Computed values

(010)-oriented ordered AgTe₁.₅S₀.₅ surface (space group Cc, monoclinic), thickness t = 18.1 Å
functional: BEEF-vdW
electron affinity: 4.5 eV

Y2Ru3Ni (space group R-3m)
functional: PBEsol
average volume per atom: 17 A^3/atom

Sc₆Au₅Ga (space group C2/m, monoclinic), neutral interstitial N atom, 36 atoms per supercell, pure elements as reference
functional: r²SCAN
E_form: -1.5 eV

ordered In₀.₅Al₀.₅P₀.₅As₀.₅ (space group P1, triclinic)
functional: HSE06
calculated widest gap in the density of states around EF: 1.865 eV
calculated highest occupied to lowest unoccupied eigenvalue gap: 1.865 eV

Ta4Nb2TiC7 (space group Cm), neutral Ta-on-Nb antisite (site 2 of 2), 42-atom cell, from the pure elements
functional: r2SCAN+rVV10+SOC
remark: doubtful: it includes the strain energy of another functional's geometry
E_form: -0.1 eV

BeIn₂GeN₄ (space group I4̄2m, tetragonal)
functional: HSE06
lattice parameter a: 4.548 Å
cell parameter along the c axis: 9.374 Å
crystallographic density Dx: 6.291 g/cc
average nearest-neighbour interatomic distance: 1.924 Å
average distance from Ge to its 4 nearest neighbors: 1.891 Å

Ti2Ru3Ni2Al3 (space group P4mm), (110) surface, 4.3 Å film
functional: PBEsol
DOS within ~0.2 eV of EF: 0.775 states/eV per atom

(100)-oriented Ba₂MgS₂I₂ surface (space group I4/mmm, tetragonal), thickness t = 5.0 Å
functional: WC
ionisation energy: 5.4 eV